Simulation summary

* InScYN3 (space group P-3m1), P-3m1 order with 0% unlike pairs: PET-OMat-S (machine-learned potential) total-energy difference E − E(ordered P3m1) -4.923 meV atom⁻¹
* MoWNbC3 (space group P-6m2), P-6m2 order with 0% unlike pairs: r2SCAN meta-GGA (remark: doubtful: it includes the strain energy of another functional's geometry) total-energy difference E − E(ordered P3m1) 11.87 meV atom⁻¹
* TiVHfN3 (space group P-3m1), P-3m1 order with 0% unlike pairs: PET-OMat-S (machine-learned potential) total-energy difference E − E(ordered P3m1) 10.45 meV atom⁻¹
* ordered WS1.5Se0.5 (space group P-6m2), P-6m2 order with 20% unlike pairs: MACE-MPA-0+D3(BJ) (machine-learned potential) total-energy difference E − E(ordered P3m1) 1.310 meV atom⁻¹